Calculated properties

PBEsol run on ReMoO6 [P4/mmm], +2% biaxial strain in the (001) plane finished: lattice constant a = 3.851 Å, lattice constant c = 7.539 Å, density = 5.615 g/cm³, mean distance to the nearest neighbour = 1.899 Å, shortest distance from Mo to its first shell of neighbours = 1.911 Å, longest distance from Mo to its first shell of neighbours = 1.926 Å
PBE+U run on Cs2V2O5F2 [C2/c] finished: lattice constant a = 14.64 Å, lattice constant b = 8.391 Å, lattice constant c = 8.182 Å, β of the conventional cell = 91.00 °
PBEsol run on orthorhombic Fe4Ni [Fmmm, orthorhombic], (001) in-plane biaxial strain of +1% finished: lattice constant a = 2.858 Å, lattice constant b = 3.949 Å, lattice constant c = 19.42 Å, density = 8.546 g/cm³, mean distance to the nearest neighbour = 2.408 Å, shortest distance from Fe to its first shell of neighbours = 2.404 Å
PBEsol run on hexagonal close-packed ruthenium, at 2 GPa finished: lattice constant a = 2.687 Å, lattice constant c = 4.235 Å, density = 12.68 g/cm³, mean distance to the nearest neighbour = 2.625 Å, shortest distance from Ru to its first shell of neighbours = 2.625 Å, longest distance from Ru to its first shell of neighbours = 2.687 Å; vs observed: Ru (P63/mmc) at ambient pressure: a = 2.706, c = 4.28 Å (powder, 293 K, X-ray diffraction); Ru (hcp, P63/mmc) at ambient pressure: density = 12.4 g/cm³ (298 K)